Calculated properties

reduced-density amorphous InGaZnO4 (ρ = 5.53 g cm⁻³), Zn atom (bonded to 4 O; 2.78 Å from the defect) at an O vacancy (charge +2; the missing O was bonded to 1 In, 1 Ga and 1 Zn; nearest metals Ga at 1.8 Å, Zn at 1.8 Å, In at 2.2 Å, Zn at 2.8 Å and Zn at 3.3 Å)
functional: HSE06 on r2SCAN geometries
remark: such values missed their lab check; a learned potential made the glass
quadrupole coupling C_Q of ⁶⁷Zn: -27.7 MHz

the reaction Ru(Me-amd)2(CO)2(g) + 10 H2O(g) → Ru(s) + 6 CO2(g) + 4 HCN(g) + 17 H2(g), Me-amd: N,N'-dimethylacetamidinate
functional: RPBE//rev-vdW-DF2
remark: this method missed its lab check, putting depositions too far uphill
electronic reaction energy: 9.67 eV
reaction free energy with each gas at 1 bar (200 °C): -2.98 eV
reaction free energy with each gas at 1 bar (300 °C): -4.89 eV
reaction free energy with each gas at 1 bar (400 °C): -6.84 eV

Cu (Fm-3m), step edge parallel to [010] between (100) terraces, one atomic layer in height, derived from (701) without reconstruction, steps separated by terraces of width 12.5 Å
functional: RPBE on rescaled PBEsol geometries
remark: the same calculation in r2SCAN+rVV10 missed its lab check
step formation energy per period: 227 meV
step formation energy per length: 61.8 meV/Å

Lu-doped wurtzite GaN with Lu on 8.33% of cation sites, (0001) growth plane, -2% biaxial strain, disorder represented by a single quasi-random Ga44Lu4N48 supercell
functional: DFT-PBEsol
remark: not checked against measurements
longitudinal sound speed along c at open circuit: 7.41 km/s

the reaction Al(CH3)2Cl2* → Al(CH3)2Cl* + Cl* on Al/Co-terminated CoAl(110)
functional: rev-vdW-DF2
remark: this method missed its lab check; a bond is so stretched that an adsorbate may be little more than its pieces; a pose with a barely broken bond is lower
activation barrier from the adsorbed reactant: 0.26 eV

one N atom replacing one O atom in a-Ga2O3, O site, originally CN = 3 with r(O–Ga) = 1.83, 1.90, 1.93 Å
functional: DD-PBE0
remark: a learned potential made the glass; not checked against measurements, and a related check on crystals missed; one site in one model
transition level below conduction band (+1/-1): 2.09 eV
transition level above valence band (+1/-1): 2.65 eV

loss of one H atom from adsorbed MoO(OH) to the Mo(110) surface, leaving MoO2* and H*
functional: optB88-vdW//rev-vdW-DF2
remark: the same calculation in rev-vdW-DF2 missed its lab check
activation barrier from the adsorbed reactant: 0.68 eV

gas-phase reaction MoOF4 + cyclo[NHSiH2NHSiH2] → MoO(NHSiH2NHSiH2F)F3, second reactant: a molecular model of a silazane ring of two Si; surface modeled: silicon nitride
functional: ωB97M-V//ωB97X-D3(BJ)
remark: not checked against measurements; a structure keeps a stray imaginary mode
activation enthalpy at 298 K (from separated reactants, singlet path): -42.0 kJ/mol

O vacancy in amorphous In–Ga–Zn–O with a cation ratio In:Ga:Zn of 2:3:1, 174-atom cell, configuration 2
functional: DFT-HSE06
remark: a learned potential made the glass; not checked against measurements; the RPA puts such levels lower in energy
transition level below conduction band (+2/0, between each charge's most stable site): -0.24 eV

monoclinic (P21/c) ZrO2 with La on 12.5% of the cation sites and compensating vacancies on 3.12% of the O sites, with the dopants filling adjacent cation planes in turn, normal to the polar phase's a axis, stress-free, Zr28La4O62 cell
functional: DFT-HSE06
remark: not checked against measurements
shortest edge of the pseudocubic cell: 5.220 Å
middle edge of the pseudocubic cell: 5.222 Å
longest edge of the pseudocubic cell: 5.378 Å

cubic Y2O3 (Ia-3), interstitial Zn
functional: DD-RSH-CAM
remark: a lower state may be missing; the host's gap may be too wide; this method missed its lab check
transition level above valence band (+2/0): 5.58 eV
transition level below conduction band (+2/0): 1.50 eV

Ba2MgIr4Ge4 (Cmcm), r2SCAN-optimized geometry with lattice parameters b < a < c
functional: LAK + Boltzmann transport with a constant mean free path
remark: the same calculation in r2SCAN missed its lab check; so anisotropic that a polycrystal's value can lie far from the mean
apparent carrier density from the size of the mean Hall coefficient at 295 K: 0.751 ×10²² cm⁻³
Hall mobility at 295 K per nm of mean free path: 2.45 cm²/(V s)

aqueous cleavage of the Ge-Si bond of Ge(OSiH3)(SiH3)2-SiH3 (a cluster model of SiGe under its native oxide) by F⁻, 1 M etchant, 3 more waters treated explicitly, associative channel
functional: r2SCAN-D4/SMD//B3LYP-D4
remark: this method missed its lab check; ωB97M-V's barriers for Ge and SiGe are far above those from measured etch rates
Gibbs energy barrier at 25 °C (largest rise from the reactants or any minimum reached first): 144.3 kJ/mol
log10 of the Eyring rate per bond in s⁻¹ (25 °C, 1 mol/L of etchant): -12.5

gas-phase dissociative ionization e⁻ + GaBr3(OMe2) → GaBr2(OMe2)⁺ + Br + 2 e⁻
functional: B2GP-PLYP-D3(BJ)//ωB97X-D3(BJ)
remark: not checked against measurements
thermochemical threshold energy at 0 K: 10.18 eV

slab model of the orthorhombic Pca21 Hf0.5Zr0.5O2 (011) surface (free-standing, 8 cation layers), polarization along the c axis, alternating Hf/Zr layers, coverage of 3 HF per 37 Å² on each surface
functional: r2SCAN+rVV10
remark: not checked against measurements
mean bond length in cation layer 7 (counted from the polarization's positive face): 2.129 Å
mean bond length in cation layer 8 (counted from the polarization's positive face): 2.092 Å

a-Y2Si2O7, reaction Si-O + H2O → Si-OH + H-O of one molecule with one Si-O bond, at one 1.57 Å bond picked for a low transition state, with the attacked Si bonded to 4 O, and the leaving O to 1 Si and 1 Y at an angle of 139° to the bond, before the molecule comes
functional: r2SCAN+rVV10
remark: a learned potential made the glass
Bader charge of the attacked Si: 3.22 e
Bader charge of the leaving O: -1.56 e

Chevrel-phase TlMo6S8, r2SCAN-relaxed structure
functional: HSE06 + Boltzmann transport with a constant mean free path
remark: not checked against measurements
transverse orbital magnetoresistance Δρ/ρ (averaged over three axes, with field times mean free path at 100 T nm): 2.4 %
transverse orbital magnetoresistance Δρ/ρ (averaged over three axes, with field times mean free path at 1000 T nm): 62 %
longitudinal orbital magnetoresistance Δρ/ρ (averaged over three axes, with field times mean free path at 100 T nm): 1.6 %
longitudinal orbital magnetoresistance Δρ/ρ (averaged over three axes, with field times mean free path at 1000 T nm): 39 %

interstitial H in amorphous In-Ga-Sn-O with an In:Ga:Sn atomic ratio of 4:1:1, defect charge -1, In–H bond of 1.75 Å, H to nearest O 2.47 Å
functional: DFT-r2SCAN
remark: a learned potential made the glass; this method's wavenumbers just missed their lab check
highest harmonic wavenumber of H: 1694 cm-1
Bader charge of H: -0.37 e

gas-phase oxidative addition Ru(C2H5)Cp(CO) + HCl → RuH(C2H5)CpCl(CO)
functional: ωB97X-D3(BJ)
activation entropy at 298 K and 1 bar (from separated reactants, singlet path): -123.6 J/(mol K)
zero-point contribution to the activation enthalpy (from separated reactants, singlet path): 4.7 kJ/mol

interstitial H near the interface of Si3N4 on the polar faces of Al0.25Ga0.75N, 3.6 Å into the Al0.25Ga0.75N from interface 1, the metal face, (0001), of Al0.25Ga0.75N against Si3N4, bonded to 1 N at charge +1, bonded to 1 Al + 2 Ga at charge -1
functional: DFT-r2SCAN
remark: one site in one model; the H stays a proton, with its electrons on the stack's own atoms; its depth differs with its charge; the same calculation in HSE06 missed its lab check
effective correlation energy U (charge 0): -0.84 eV

amorphous In-Ga-Zn-O (In:Ga:Zn = 1:1:4), Zn atom (bonded to 4 O; 2.55 Å from the defect) at interstitial H (charge -1; as a hydroxyl; nearest metals Zn at 2.5 Å, In at 2.5 Å, Zn at 2.6 Å, Zn at 2.6 Å and In at 2.7 Å)
functional: DFT-r2SCAN
remark: such values missed their lab check; a learned potential made the glass; it may ionize in a larger cell; metals trap two of the electrons, and in HSE06 such forms are almost never as stable as charge +1; includes a lasting rearrangement of the glass
quadrupole coupling C_Q of ⁶⁷Zn: 14.2 MHz
field-gradient asymmetry η: 0.79

SiH2Cl on Co/Si-terminated CoSi(100) with 20.5 preadsorbed Co atoms/nm², lateral cell area: 1.17 nm²
functional: rev-vdW-DF2
remark: an adsorbed state may be short-lived
shortest bond from adsorbate Si to surface Co: 2.25 Å
shortest bond from adsorbate H to surface Co: 1.57 Å
Si-H bond length within the adsorbate: 1.76 Å
Si-Cl bond length within the adsorbate: 2.09 Å

cubic In2O3, N–Si defect pair (N_O–Si_In), charge +3, C1 symmetry, local vibrational mode: the 4th highest of 6, mostly of atoms other than the defect's N and Si
functional: DFT-r2SCAN
remark: its lab check passed, but had no case like this
isotope shift of the harmonic wavenumber (¹⁵N in place of ¹⁴N at the defect's N): -1.2 cm-1

diamond cubic Si (Fd-3m), Pt on Si's site next to interstitial O, charge +1, spin 1/2, about Cs symmetry, nucleus: Si with 1 Pt at 2.33 Å and 3 Si at 2.35 to 2.37 Å, 2.33 Å from the atom with the most spin
functional: DD-PBE0 on HSE06 geometries
remark: probably depends on the cell's size
net spin on the atom (in its Voronoi cell): 0.101 electrons